Crystal	System	Method	Remark	Energy required to desorb the volatile reaction product [eV]
α-cristobalite SiO2 cut along the (101) plane and hydroxylated to 4.9 Q³ Si–OH groups per nm²	etch step (*O)2SiCl2 + HCl(g) + H2O(g) → (*O)SiCl3 + *OH + H2O(g) (HCl breaking the Si-O back bond, with H2O as the proton's relay; once the site has reacted with 1 HCl), 1.63 nm² cell	HSE06-D3(BJ)//r2SCAN+rVV10	not checked against measurements; a better way to the gas may need less	0.58